Computed values

[r2SCAN shifted to the HSE06 gap] K2Pu3O8(TeO3)2 (space group P-1): refractive index at 589 nm (at 14° from c) = 1.99, refractive index at 589 nm (at 32° from b) = 2.08, refractive index at 589 nm (at 6° from a) = 2.24
[r2SCAN+rVV10] orthorhombic Tl2BaTiS4 (space group Pmn21): nearest neighbours (Ti–S) = 2.27 Å, nearest neighbours (Tl–S) = 2.81 Å, nearest neighbours (Ba–S) = 3.06 Å